Relaxed structures from a DFT study of the aqueous equilibrium [SiO(OH)3]⁻ + C9H7NO ⇌ [Si(C9H6NO)(OH)4]⁻; ligand, in any protonation state: 8-hydroxyquinolinate

They can include metastable forms and fragments. Learned potentials proposed many of the starting structures.

A dissolved species (9 C, 8 H, 1 N, 4 O and 1 Si atoms, charge -1, singlet), relaxed in B3LYP-D4 in a continuum of water:
23
pbc="F F F"
Si 2.104 -2.112 -0.463
O 1.69 -0.574 -1.06
C 0.488 0.048 -1.036
C -0.116 0.419 -2.226
C -1.345 1.118 -2.238
C -1.98 1.45 -1.059
C -1.393 1.086 0.181
C -1.993 1.403 1.429
C -1.376 1.029 2.602
C -0.15 0.327 2.527
N 0.438 0.014 1.387
C -0.149 0.376 0.209
H 0.383 0.163 -3.163
H -1.789 1.393 -3.198
H -2.929 1.99 -1.058
H -2.943 1.944 1.438
H -1.811 1.258 3.577
H 0.359 0.012 3.444
O 2.43 -1.841 1.139
O 1.023 -3.19 -0.82
O 3.622 -2.362 -1.097
H 1.793 -1.134 1.44
H 3.644 -2.814 -1.953

A dissolved species (9 C, 10 H, 1 N, 5 O and 1 Si atoms, charge -1, singlet), relaxed in B3LYP-D4 in a continuum of water:
26
pbc="F F F"
Si -2.008 -0.855 -0.165
O -1.687 0.816 0.595
C -0.443 1.256 0.641
C -0.031 2.481 1.158
C 1.344 2.822 1.152
C 2.319 1.978 0.645
C 1.935 0.72 0.109
C 2.813 -0.253 -0.441
C 2.3 -1.441 -0.924
C 0.907 -1.68 -0.869
N 0.073 -0.788 -0.364
C 0.556 0.382 0.116
H -0.771 3.173 1.567
H 1.639 3.791 1.565
H 3.373 2.261 0.653
H 3.886 -0.05 -0.476
H 2.953 -2.205 -1.35
H 0.47 -2.607 -1.243
O -2.014 -2.409 -0.956
O -2.068 -0.042 -1.726
O -3.715 -0.678 0.15
O -1.727 -1.622 1.39
H -2.034 -0.688 -2.444
H -4.145 -0.231 -0.591
H -1.87 -1.004 2.119
H -2.057 -3.127 -0.312

A dissolved species (9 C, 10 H, 1 N, 5 O and 1 Si atoms, charge -1, singlet), relaxed in B3LYP-D4 in a continuum of water:
26
pbc="F F F"
Si 0.67 2.757 0.833
O -0.192 1.22 0.421
C 0.23 0.049 -0.038
C 1.563 -0.254 -0.318
C 1.946 -1.525 -0.802
C 1.018 -2.522 -1.021
C -0.352 -2.264 -0.753
C -1.364 -3.241 -0.954
C -2.677 -2.934 -0.674
C -2.979 -1.637 -0.192
N -2.069 -0.701 0.007
C -0.763 -0.981 -0.26
H 2.325 0.508 -0.16
H 3.005 -1.711 -1.002
H 1.313 -3.506 -1.394
H -1.081 -4.228 -1.329
H -3.478 -3.663 -0.815
H -4.018 -1.372 0.036
O 1.452 4.296 1.187
O 1.563 1.909 1.993
O 1.205 2.85 -0.766
O -0.835 3.379 1.287
H 1.131 4.716 1.997
H 2.214 2.477 2.428
H 1.706 3.662 -0.928
H -1.536 2.716 1.216

A dissolved species with 12 outer waters (9 C, 34 H, 1 N, 17 O and 1 Si atoms, charge -1, singlet), relaxed in B3LYP-D4 in a continuum of water:
62
pbc="F F F"
Si 1.755 0.67 -0.147
O 0.952 -0.905 0.139
C 1.339 -2.159 -0.053
C 2.652 -2.609 0.061
C 2.979 -3.972 -0.129
C 2.013 -4.909 -0.434
C 0.663 -4.495 -0.576
C -0.387 -5.391 -0.91
C -1.675 -4.921 -1.057
C -1.915 -3.54 -0.872
N -0.964 -2.678 -0.554
C 0.317 -3.118 -0.393
H 3.436 -1.894 0.308
H 4.023 -4.279 -0.024
H 2.265 -5.963 -0.576
H -0.155 -6.45 -1.051
H -2.501 -5.586 -1.315
H -2.925 -3.134 -0.993
O 2.557 2.207 -0.363
O 2.71 0.382 1.223
O 2.152 0.117 -1.703
O 0.238 1.389 0.039
H 2.237 2.772 -1.097
H 3.304 1.118 1.431
H 2.683 0.745 -2.212
H -0.527 0.762 0.123
O -3.854 0.384 -1.623
H -4.435 1.108 -1.347
H -3.22 0.792 -2.271
O -0.309 3.082 2.106
H -0.079 2.487 1.351
H -0.481 2.45 2.849
O -2.157 4.48 0.638
H -3.046 4.119 0.772
H -1.58 3.984 1.272
O 2.391 3.918 1.782
H 1.466 3.738 2.053
H 2.505 3.322 1
O -0.69 1.129 4.001
H 0.081 0.538 3.826
H -1.462 0.64 3.629
O -1.926 1.38 -3.256
H -1.583 2.109 -2.688
H -1.275 0.645 -3.144
O -0.858 3.279 -1.531
H -0.424 2.587 -0.968
H -1.397 3.791 -0.884
O -1.936 -0.225 0.268
H -1.544 -1.095 -0.034
H -2.651 -0.012 -0.378
O 1.428 -0.576 3.423
H 1.923 -0.244 2.631
H 2.091 -0.635 4.127
O -2.823 -0.176 2.816
H -2.518 -0.249 1.872
H -2.938 -1.089 3.117
O -0.204 -0.764 -2.892
H 0.659 -0.462 -2.523
H -0.596 -1.287 -2.17
O 1.634 3.959 -2.407
H 0.689 3.876 -2.13
H 1.892 4.859 -2.157

A dissolved species with 12 outer waters (9 C, 34 H, 1 N, 17 O and 1 Si atoms, charge -1, singlet), relaxed in B3LYP-D4 in a continuum of water:
62
pbc="F F F"
Si 0.382 -0.461 0.587
O 0.499 1.295 1.263
C 1.718 1.819 1.369
C 2.016 3.104 1.796
C 3.37 3.519 1.869
C 4.42 2.683 1.53
C 4.145 1.361 1.088
C 5.112 0.391 0.713
C 4.7 -0.863 0.305
C 3.321 -1.17 0.257
N 2.405 -0.281 0.601
C 2.789 0.953 1.012
H 1.209 3.785 2.074
H 3.583 4.536 2.208
H 5.456 3.022 1.596
H 6.174 0.646 0.752
H 5.422 -1.627 0.014
H 2.961 -2.147 -0.066
O 0.505 -2.046 -0.118
O 0.443 0.288 -1.004
O -1.343 -0.375 0.754
O 0.546 -1.091 2.223
H 0.25 -0.325 -1.726
H -1.813 0.13 0.064
H 0.085 -0.547 2.88
H 0.087 -2.758 0.404
O -0.594 -2.244 -2.528
H 0.097 -2.547 -3.135
H -0.17 -2.243 -1.619
O -0.821 1.293 3.677
H -0.418 1.414 2.788
H -1.761 1.145 3.495
O -2.933 -2.282 1.491
H -2.28 -1.543 1.257
H -3.136 -2.16 2.43
O -3.128 1.003 -1.015
H -2.807 0.609 -1.862
H -3.8 0.37 -0.672
O -0.898 -4.209 1.219
H -0.315 -4.089 2.003
H -1.663 -3.612 1.373
O 0.343 2.798 -1.818
H -0.348 3.138 -1.213
H 0.446 1.856 -1.494
O -0.761 2.075 -4.19
H -0.34 2.401 -3.349
H -0.023 1.924 -4.799
O 0.973 -3.529 3.155
H 0.84 -2.588 2.837
H 0.709 -3.523 4.087
O -2.164 -0.119 -3.336
H -1.558 -0.851 -3.072
H -1.594 0.609 -3.69
O -4.873 -0.905 0.046
H -4.247 -1.478 0.552
H -5.241 -1.48 -0.642
O -1.571 2.954 0.305
H -2.17 2.308 -0.127
H -0.873 2.395 0.71
O -4.177 -0.93 -5.011
H -3.768 -1.155 -5.86
H -3.423 -0.643 -4.439
